Simulation summary

CaMnSb<sub>2</sub> in #129, (100)-oriented surface, 8.6 Å thick / DFT-HSE06 (remark: not the ground state) / D(E) averaged from about 0.2 eV below to about 0.2 eV above E<sub>F</sub>: 0.242 states/eV per atom / degree of spin polarisation around E<sub>F</sub>: 55.54 % / largest local spin magnetic moment μ<sub>spin</sub>: 3.944 Bohr magnetons
RuH in Fm-3m, (110) surface, 8.4 Å film / PET-MAD-S 1.6 (machine-learned potential) / γ<sub>surf</sub>: 2.60 J/m²
Mn<sub>2</sub>FeGa in #216, (110)-oriented surface, 8.0 Å thick / rev-vdW-DF2 (remark: doubtful) / vacuum work function: 4.88 eV
SiS<sub>2</sub>, thin (010)-oriented layer, approximately 12 Å thick, with Te on the outermost S sites / WC / conduction band minimum below the vacuum level: 3.93 eV